Computed values

SeTeTi (P21/m) / r2SCAN+rVV10 / electrons per atom (filled shells, Ti 3d): 2.7 / band centre from the Fermi level (filled shells, Ti 3d): -2.70 eV / electrons per atom (filled shells, Te 5s): 1.8 / band centre from the Fermi level (filled shells, Te 5s): -11.11 eV / electrons per atom (filled shells, Te 5p): 4.3 / band centre from the Fermi level (filled shells, Te 5p): -2.64 eV
Ag2LaSn2 (C2/m) / r2SCAN meta-GGA / electrons per atom (filled shells, La 5d): 2.2 / band centre from the Fermi level (filled shells, La 5d): -2.23 eV / electrons per atom (filled shells, La 4f): 0.2 / band centre from the Fermi level (filled shells, La 4f): -1.44 eV / electrons per atom (filled shells, Ag 4d): 9.8 / band centre from the Fermi level (filled shells, Ag 4d): -5.12 eV
CrTi (P63/mmc) / r2SCAN meta-GGA / electrons per atom (filled shells, Ti 3d): 2.9 / band centre from the Fermi level (filled shells, Ti 3d): -1.21 eV / electrons per atom (filled shells, Cr 3d): 5.1 / band centre from the Fermi level (filled shells, Cr 3d): -1.82 eV
AgIrZr4 (P4/mmm) / r2SCAN meta-GGA / electrons per atom (filled shells, Zr 4d): 3.1 / band centre from the Fermi level (filled shells, Zr 4d): -1.74 eV / electrons per atom (filled shells, Ir 5d): 8.0 / band centre from the Fermi level (filled shells, Ir 5d): -3.30 eV / electrons per atom (filled shells, Ag 4d): 9.7 / band centre from the Fermi level (filled shells, Ag 4d): -5.32 eV